Sb₂SeTe₂, atomically thin sheet by DFT-PBEsol (remark: doubtful) -> ionization energy 5.5 eV
ZnSiN2 in R3m, +1.6% biaxial strain in the (0001) plane by DFT-PBE -> lowest optical phonon at the zone centre (negative if imaginary) 166.3 cm⁻¹
In6SbAs2P3 in P31m by DFT-PBE -> lowest optical phonon at the zone centre (negative if imaginary) 42.86 cm⁻¹
InGaScAlO6 in Cm, +0.75% biaxial strain in the (001) plane by DFT-PBE -> longest distance from Sc to its first shell of neighbours 2.283 Å, strain normal to the (001) plane -0.448 %